Simulation summary

tetragonal Na4AsBr (space group I4/mmm), (001) biaxial strain, ε∥ = -3%, ε⊥ = 0 by PET-OMAD-S (machine-learned potential) → frequency of the lowest Γ-point optical mode (negative values denote imaginary frequencies) 22.47 cm^-1
orthorhombic HfSi2C3 (space group Cmc21) by PBEsol → frequency of the lowest Γ-point optical mode (negative values denote imaginary frequencies) 125.1 cm^-1
wurtzite aluminum antimonide, +1.5% isotropic strain within the (0001) plane by PBEsol → frequency of the lowest Γ-point optical mode (negative values denote imaginary frequencies) 44.45 cm^-1
tetragonal copper(II) selenide (space group P42/mmc) by AM05+U → frequency of the lowest Γ-point optical mode (negative values denote imaginary frequencies) 96.86 cm^-1
tetragonal ordered Hf0.5Ti0.5N (space group P4/mmm), +3% isotropic strain within the (001) plane by PBEsol → frequency of the lowest Γ-point optical mode (negative values denote imaginary frequencies) 189.7 cm^-1
trigonal Al3As2Sb (space group P3m1), +0.5% isotropic strain within the (0001) plane by PBEsol → frequency of the lowest Γ-point optical mode (negative values denote imaginary frequencies) 35.78 cm^-1
zinc-blende GaSb (space group F-43m), +1.5% biaxial strain in the (110) plane by r²SCAN+SOC → frequency of the lowest Γ-point optical mode (negative values denote imaginary frequencies) 212.8 cm^-1
monoclinic ordered SnS0.25Se1.75 (space group C2) by SevenNet-l3i5 (machine-learned potential) → frequency of the lowest Γ-point optical mode (negative values denote imaginary frequencies) 22.98 cm^-1
rhombohedral Al2NP (space group R3m), -1.5% isotropic strain within the (0001) plane by CHGNet 0.3.0 (machine-learned potential) (remark: doubtful: it relaxed to a cell whose proportions differ from the given one's by over 8%) → frequency of the lowest Γ-point optical mode (negative values denote imaginary frequencies) 113.6 cm^-1
rhombohedral Fe2BiLaO6 (space group R32) by SevenNet-0 (machine-learned potential) → frequency of the lowest Γ-point optical mode (negative values denote imaginary frequencies) -110.9 cm^-1
KNbO3 (space group Amm2), +1.5% shear strain between [001] and [010] by PBE (remark: doubtful) → frequency of the lowest Γ-point optical mode (negative values denote imaginary frequencies) 31.02 cm^-1
α-quartz silica (space group P3121), +1.5% isotropic strain within the (0001) plane by Tersoff (force field) → frequency of the lowest Γ-point optical mode (negative values denote imaginary frequencies) 139.9 cm^-1
SnC2O6 (space group C222) by SevenNet-l3i5 (machine-learned potential) → frequency of the lowest Γ-point optical mode (negative values denote imaginary frequencies) -182.5 cm^-1
tetragonal GST124 (space group I-4m2) by PBEsol → frequency of the lowest Γ-point optical mode (negative values denote imaginary frequencies) -90.95 cm^-1
NaCl-type lanthanum monosulfide, +2% isotropic strain within the (001) plane by PBE+D3(BJ) → frequency of the lowest Γ-point optical mode (negative values denote imaginary frequencies) 240.2 cm^-1
monoclinic AlY3Sc2N6 (space group P2/m) by SevenNet-l3i5 (machine-learned potential) → frequency of the lowest Γ-point optical mode (negative values denote imaginary frequencies) 48.03 cm^-1